[DFT-r2SCAN] barium pentatitanate (BaTi₅O₁₁) in No. 14, neutral point defect V_Ti, Wyckoff 4e, x = 0.24, y = 0.18, z = 0.69, titanium-rich growth conditions: defect formation enthalpy ΔHf = 12.71 eV
[DFT-HSE06] orthorhombic perovskite praseodymium indate, point defect Sn_In (remark: further charges may be stable; 4f levels left out): (0/+1) charge transition level above the VBM = 4.19 eV, (0/+1) charge transition level below the CBM = 0.01 eV